Calculated properties

Mo3Co3Pt in R3m, at 8 GPa by DFT-PBEsol -> average volume per atom 12.9 A^3/atom
LaO2 in Fm-3m by DFT (r2SCAN) -> average volume per atom 15.7 A^3/atom
MnAu5 in Pmmn, +2.4% biaxial strain in the (100) plane by SevenNet-0 (machine-learned potential) -> energy relative to the unstrained structure 2.477 meV atom⁻¹, mean biaxial stress (tension positive) 0.896 GPa
trigonal S$_{8}$TiVZr$_{2}$ in P-3m1 by r²SCANh -> net magnetic moment μ 0.08 μB/atom
monoclinic O$_{12}$Pb$_{2}$Y$_{5}$ in C2/m by BEEF-vdW -> average volume per atom 14.7 A^3/atom
trigonal N$_{6}$TiW$_{5}$ in P3m1 by rev-vdW-DF2 -> N(E) within ~0.4 eV of E$_{F}$ 0.585 states/eV per atom
monoclinic Mg$_{4}$NiO$_{5}$ in C2/m, spins parallel by TASK -> largest local magnetic moment (spin contribution) 1.655 μ_B
tetragonal FeRhTi$_{4}$ in P4/mmm by MS2 (remark: doubtful: it includes the strain energy of another functional's geometry) -> heat of formation -0.45 eV/atom